DFT results

Within the study of a defect in HSE06 (with r²SCAN+rVV10's lattice and size correction), a hydrogen interstitial ($\mathrm{H_{i}}$) in B$_{2}$SSe (R3m) is found to have a HSE06 donor ionization energy of 1.58 eV, a HSE06 defect acceptor level above the VBM of 1.16 eV, an ionisation energy of the defect's deepest level with respect to the nearer band edge (HSE06) of 1.16 eV and a HSE06 ΔE$_{form}$(H_i, q = +1) at the top of the valence band with the chemical potential taken from H$_{2}$ gas of 1.43 eV.